According to SCAN+rVV10, BaBiNaO6Ti (F-43m, no. 216) has a theoretical band gap of 1.14 eV.

At the HSE06 level, As3In4K4P (P1, no. 1) shows an energy of formation of -0.49 eV/atom.